DFT results

| Compound | Symmetry | Theory | E_f [eV/atom] | lab value |
|---|---|---|---|---|
| KLaAs | Imm2, no. 44 | PET-OMat-S (machine-learned potential) | -0.6 | - |
| Mo2C | I4/mcm | GGA-PBEsol | 0.1 | Mo2C (hexagonal, P63/mmc): formation enthalpy -11 kcal/mol, or -0.159 eV/atom |